Computed values

trigonal Zn<sub>2</sub>Sn<sub>4</sub>Se<sub>5</sub>Te (P3m1, trigonal), keeping the Hg<sub>4</sub>Zn<sub>2</sub>Se<sub>5</sub>Te lattice by DFT-r2SCAN → mean nearest-neighbor separation 2.625 Å, mean distance between the tin site and the 4 closest atoms 2.764 Å
monoclinic MoV<sub>2</sub>Te<sub>6</sub> (C2/m, monoclinic), +1.5% strain along [100], no Poisson relaxation by r²SCAN+D3(BJ) → mean nearest-neighbor separation 2.625 Å, shortest Te–neighbor distance in the first coordination shell 2.544 Å, maximum first-shell bond length around tellurium 2.834 Å
tetragonal Ni<sub>5</sub>Mn<sub>4</sub> (I4/mmm, tetragonal), (001) in-plane biaxial strain of +3%, no out-of-plane cell relaxation by DFT-PBEsol (remark: not the ground state) → mean nearest-neighbor separation 2.493 Å, shortest Ni–neighbor distance in the first coordination shell 2.477 Å, maximum first-shell bond length around nickel 2.582 Å
tetragonal SnBa<sub>5</sub> (P4/mmm, tetragonal), keeping the Ba<sub>5</sub>Ga lattice by DFT-r2SCAN → mean nearest-neighbor separation 3.898 Å, mean distance between the tin site and the 8 closest atoms 3.574 Å
rhombohedral BeRb<sub>4</sub>AsP (R3m, rhombohedral), keeping the Cs<sub>4</sub>BeAsP lattice by DFT-HSE06 → mean nearest-neighbor separation 2.941 Å, average distance from the Rb site to its first coordination shell 4.117 Å
SbTeCl, free-standing 2D crystal by DFT-r2SCAN → mean nearest-neighbor separation 2.909 Å, thickness t measured between outermost atomic centres 3.306 Å, a-axis lattice constant 4.175 Å, mean distance between the antimony site and the 6 closest atoms 2.923 Å
monoclinic Al<sub>3</sub>Ag<sub>7</sub> (C2/m, monoclinic), sheared by +2.25% between the [001] and [010] axes by DFT-r2SCAN → mean nearest-neighbor separation 2.776 Å, shortest Al–neighbor distance in the first coordination shell 2.761 Å, maximum first-shell bond length around aluminum 2.989 Å
monoclinic Pb<sub>4</sub>Si<sub>7</sub>C (Pm, monoclinic), keeping the Sn<sub>4</sub>Si<sub>7</sub>C lattice by DFT-r2SCAN → mean nearest-neighbor separation 2.312 Å, mean distance between the lead site and the 4 closest atoms 2.651 Å
tetragonal Pt<sub>4</sub>Rh<sub>5</sub> (I4/mmm, tetragonal), +1.5% strain along [110], no Poisson relaxation by DFT-r2SCAN → mean nearest-neighbor separation 2.714 Å, shortest Rh–neighbor distance in the first coordination shell 2.682 Å, maximum first-shell bond length around rhodium 2.794 Å
hexagonal Nb<sub>2</sub>SiC (P6<sub>3</sub>/mmc, hexagonal), keeping the Nb<sub>2</sub>AlC lattice by DFT-r2SCAN → mean nearest-neighbor separation 2.366 Å, mean distance between the silicon site and the 12 closest atoms 2.963 Å
CuInO2 (C2), on the lattice of CuGaO2 by DFT-PBEsol → mean nearest-neighbor separation 1.960 Å, mean distance between the indium site and the 4 closest atoms 2.051 Å
Cs2NaMnH6 (P-3m1), +3% biaxial strain in the (0001) plane, other dimensions held by DFT-PBEsol → mean nearest-neighbor separation 2.009 Å, shortest Cs–neighbor distance in the first coordination shell 3.046 Å, maximum first-shell bond length around cesium 3.215 Å
orthorhombic ZnPd<sub>2</sub>Ca<sub>2</sub> (Immm, orthorhombic), sheared by +3.6% between the [010] and [100] axes by DFT-r2SCAN → mean nearest-neighbor separation 2.734 Å, shortest Ca–neighbor distance in the first coordination shell 3.011 Å, maximum first-shell bond length around calcium 3.737 Å
Mg7CdO8 (R-3m), on the lattice of Mg7ZnO8 by DFT-r2SCAN → mean nearest-neighbor separation 2.088 Å, mean distance between the cadmium site and the 6 closest atoms 2.291 Å
tetragonal AlIn<sub>2</sub>S<sub>4</sub> (I-4, tetragonal), keeping the In<sub>2</sub>AlSe<sub>4</sub> lattice by DFT-r2SCAN → mean nearest-neighbor separation 2.396 Å, mean distance between the sulfur site and the 3 closest atoms 2.533 Å
tetragonal InAuMg<sub>2</sub>S<sub>4</sub> (I-42m, tetragonal), (001) in-plane biaxial strain of +3%, no out-of-plane cell relaxation by DFT-HSE06 → mean nearest-neighbor separation 2.514 Å, shortest In–neighbor distance in the first coordination shell 2.501 Å, maximum first-shell bond length around indium 2.501 Å